Calculated properties

| crystal | symmetry | case | method | remark | result | observed |
|---|---|---|---|---|---|---|
| Bi2Ge2Po2Te3 | P3m1, No. 156 | - | r2SCAN+D4 | - | exfoliation energy 18.9 meV/Å² | - |
| Pt2HgZn | P4/mmm | - | r²SCAN | - | density 17.17 g/cm³; energy above competing phases 49 meV/atom; cohesive energy 3.66 eV/atom; states at Fermi level 0.23 per eV per atom | - |
| Ni6Li2B | P4/mmm, No. 123 | - | r²SCAN | - | largest atomic moment 0.77 μB; magnetisation 0.28 T; size of the spin polarisation at Fermi level 63 %; lead of parallel spins over the best other order 9 meV per magnetic atom | - |
| SnPt2La2 | Cmmm, No. 65 | - | r²SCAN | - | density 10.35 g/cm³; energy above competing phases 31 meV/atom; cohesive energy 5.67 eV/atom; states at Fermi level 0.54 per eV per atom | - |
| Pd2NaO4 | R-3m, No. 166 | - | r²SCAN | the magnetic order is undecided | largest atomic moment 0.31 μB; magnetisation 0.15 T; size of the spin polarisation at Fermi level 99 %; lead of parallel spins over the best other order 2 meV per magnetic atom | - |
| CuAgCaF6 | R-3, No. 148 | - | r²SCAN | - | calculated least direct gap 0.47 eV | - |
| Zr3Mn3C | Fd-3m | - | r²SCAN | - | magnetic moment 0.35 μB per atom | - |
| Os3Nb3TaTi | Pmma, No. 51 | - | r²SCAN | - | calculated band gap 0.00 eV | - |
| CrFe2MgO6 | Ima2, No. 46 | - | r²SCAN | - | volume 10.6 Å³ per atom | - |
| PbCaBa | Pnma, No. 62 | - | r²SCAN | - | calculated least direct gap 0.55 eV | - |
| ZrH3 | Pm-3n, No. 223 | - | GGA-PBE | - | formation energy -0.35 eV per atom | - |
| FeNi2NaO6 | Cmcm, No. 63 | - | r²SCAN | - | volume 11.7 Å³ per atom | - |
| YNiP | P63/mmc | - | r²SCAN | - | bulk modulus 133 GPa | - |
| Re2YB2 | Fddd, No. 70 | non-spin-polarized | r²SCAN | - | volume 14.9 Å³ per atom | - |
| (H3O)Na2(HSO4)(SO4)·H2O | P1, No. 1 | - | r²SCAN | - | formation energy -1.43 eV per atom | NaHSO4(H2O) (monoclinic, Cc): formation enthalpy = -339.2 kcal/mol |
| MnLiCl3 | R3c, No. 161 | - | r2SCAN+U | - | largest atomic moment 4.48 μB; magnetisation 0.00 T; lead of parallel spins over the best other order -25 meV per magnetic atom | - |